{"compound": "Al(CH3)BrCl on the Al/Sc-terminated (111) surface of Al3Sc", "method": "rev-vdW-DF2", "remark": "some starts fell apart, so it may be short-lived", "shortest bond between an Al atom of the adsorbate and an Al atom of the surface [Å]": 2.64, "shortest adsorbate-to-substrate Al–Sc bond distance [Å]": 3.13, "shortest adsorbate-to-substrate Br–Sc bond distance [Å]": 2.88, "shortest adsorbate-to-substrate Br–Al bond distance [Å]": 2.96, "shortest adsorbate-to-substrate Cl–Sc bond distance [Å]": 2.63, "internal Al-Br bond length of the adsorbate [Å]": 2.62}
{"compound": "Al(N(CH3)2)3I adsorbed on Al-terminated Al3Ta(110)", "method": "rev-vdW-DF2", "shortest bond between an Al atom of the adsorbate and an Al atom of the surface [Å]": 3.06, "shortest adsorbate-to-substrate N–Al bond distance [Å]": 2.05, "d_max(Al-N) within the adsorbate [Å]": 2.06, "d_max(C-N) within the adsorbate [Å]": 1.50, "internal Al-I bond length of the adsorbate [Å]": 2.65}
{"compound": "AlHI2 adsorbed on Al-terminated θ-CuAl2(001)", "method": "rev-vdW-DF2", "shortest bond between an Al atom of the adsorbate and an Al atom of the surface [Å]": 2.56, "shortest adsorbate-to-substrate H–Al bond distance [Å]": 1.76, "shortest adsorbate-to-substrate I–Al bond distance [Å]": 3.13, "internal Al-H bond length of the adsorbate [Å]": 1.73, "internal Al-I bond length of the adsorbate [Å]": 2.59}
{"compound": "AlHI adsorbate on Al-terminated γ-TiAl (110)", "method": "rev-vdW-DF2", "remark": "some starts fell apart, so it may be short-lived", "shortest bond between an Al atom of the adsorbate and an Al atom of the surface [Å]": 2.58, "shortest adsorbate-to-substrate Al–Ti bond distance [Å]": 2.60, "shortest adsorbate-to-substrate H–Al bond distance [Å]": 1.76, "internal Al-H bond length of the adsorbate [Å]": 1.79, "internal Al-I bond length of the adsorbate [Å]": 2.54}
{"compound": "AlEt3 adsorbed on bare NiAl(110)", "system": "coverage 1.08 per nm², intact", "method": "r²SCAN+rVV10", "minimum Al–Al bond length, adsorbate to surface [Å]": 2.70, "shortest Al(adsorbate)-Ni(surface) bond length [Å]": 2.66, "shortest C(adsorbate)-Al(surface) bond length [Å]": 2.19, "maximum change in Al–C bond length upon adsorption [Å]": 0.267}
{"compound": "AlH3Br(ads) on Al3Ti(110) with Al termination", "method": "rev-vdW-DF2", "remark": "some starts fell apart, so it may be short-lived", "shortest bond between an Al atom of the adsorbate and an Al atom of the surface [Å]": 2.58, "shortest adsorbate-to-substrate Al–Ti bond distance [Å]": 2.70, "shortest adsorbate-to-substrate H–Al bond distance [Å]": 1.77, "shortest adsorbate-to-substrate H–Ti bond distance [Å]": 1.86, "internal Al-Br bond length of the adsorbate [Å]": 2.31, "d_max(Al-H) within the adsorbate [Å]": 1.97}
{"compound": "AlCl3 adsorbate on the clean (111) surface of aluminum", "system": "coverage 0.91 per nm², intact", "method": "r²SCAN+rVV10", "minimum Al–Al bond length, adsorbate to surface [Å]": 2.59, "shortest Cl(adsorbate)-Al(surface) bond length [Å]": 2.53, "maximum change in Al–Cl bond length upon adsorption [Å]": 0.172}
{"compound": "Al(CH3)2Cp adsorbed on Al-terminated RuAl(100)", "method": "rev-vdW-DF2", "shortest bond between an Al atom of the adsorbate and an Al atom of the surface [Å]": 2.51, "shortest adsorbate-to-substrate Al–Ru bond distance [Å]": 2.70, "shortest adsorbate-to-substrate C–Al bond distance [Å]": 2.11, "d_max(Al-C) within the adsorbate [Å]": 2.37, "longest intra-adsorbate C-C bond length [Å]": 1.58}
{"compound": "Al-precovered Ru(0001) (13.8 Al per nm²) with adsorbed Al(CH3)3", "system": "1.02 nm² cell", "method": "rev-vdW-DF2", "remark": "an adsorbed state may be short-lived", "shortest bond between an Al atom of the adsorbate and an Al atom of the surface [Å]": 3.06, "d_max(Al-C) within the adsorbate [Å]": 2.00}